Task: estimate the HSE06 result for monoclinic Na2 O3 Pd1 (#12).
Answer: calculated band gap 2.8 eV